Simulation summary

r2SCAN run on monoclinic Al3Ho2Si2 (111) (C2/m, no. 12) finished: work function = 4.18 eV
r2SCAN run on orthorhombic IrRu2 (010) (Cmcm, no. 63) finished: work function = 5.35 eV
r2SCAN run on Ti5N2 (C2/c), (310) surface finished: work function = 3.66 eV
PBEsol run on orthorhombic heptachromium tricarbide (001), non-spin-polarized finished: work function = 4.30 eV
r2SCAN run on tetragonal rhenium monosilicide (110) (P4/nmm, no. 129) finished: work function = 4.77 eV
r2SCAN run on orthorhombic BRu2Zn2 (010) (Cmcm, no. 63) finished: work function = 3.88 eV
RPBE run on CrPt2 (I4/mmm), (001) surface finished: work function = 4.83 eV
r2SCAN run on cubic HfOs2Sc (210) (Fm-3m, no. 225) finished: work function = 3.94 eV
r2SCAN run on tetragonal Mo3Si3Ti2 (411) (I4/m, no. 87) finished: work function = 4.23 eV
r2SCAN+rVV10 run on Ho3GeSe2 (Immm), (103) surface finished: work function = 3.09 eV
r2SCAN run on orthorhombic IrPmSi2 (021) (Cmcm, no. 63) finished: work function = 3.13 eV
r2SCAN run on Fe3AlC (R-3m), (0001) surface finished: work function = 5.04 eV
r2SCAN run on orthorhombic Ag2Ga9Sr3 (123) (Immm, no. 71) finished: work function = 3.58 eV
r2SCAN+rVV10 run on monoclinic Sc3SiTe2 (10-1) (C2/m, no. 12) finished: work function = 3.71 eV
r2SCAN run on PrAg2Al3 (P6/mmm), (11-21) surface finished: work function = 4.14 eV
r2SCAN run on orthorhombic IrLa (111) (Cmcm, no. 63) finished: work function = 3.45 eV
r2SCAN run on monoclinic Al3GeW2 (100) (C2, no. 5) finished: work function = 4.59 eV
r2SCAN run on orthorhombic Ag2GaZn (100) (Pmm2, no. 25) finished: work function = 4.18 eV
r2SCAN+rVV10 run on tetragonal Co4SmSn6 (001) (I-42m, no. 121) finished: work function = 4.55 eV
r2SCAN run on orthorhombic C3NbTi2 (010) (Pnma, no. 62) finished: work function = 3.91 eV
r2SCAN run on WSi (P4/nmm), (001) surface finished: work function = 4.21 eV
r2SCAN run on orthorhombic RhW (100) (Pmma, no. 51) finished: work function = 4.82 eV
r2SCAN run on L21 GaMnNi2 (110) finished: work function = 4.67 eV
r2SCAN+rVV10 run on tetragonal La5SbTe4 (001) (I4/mmm, no. 139) finished: work function = 2.75 eV